Simulation summary

When Ga2Al2PAs3 (Fmm2, No. 42) (-1.5% biaxial strain in the (001) plane) is calculated with DFT (r2SCAN), the lowest optical phonon at the zone centre (negative if imaginary) is 95.69 cm⁻¹, the mean electronic relative permittivity is 9.256 and the long-wavelength refractive index (mean over directions) is 3.042.

We ran DFT-PBEsol on ScPd2Al3 (P6/mmm, No. 191) (remark: without LO-TO splitting) and found that its highest zone-center phonon frequency is 509 cm⁻¹.

When In3GaAlSb5 (R3m, No. 160) is calculated with PET-OMAD-S (machine-learned potential), the formation energy is -0.08 eV per atom.

We ran optPBE-vdW on Li2GaAlSe4 (I-42m, No. 121) and found that its volume is 23.7 Å³ per atom.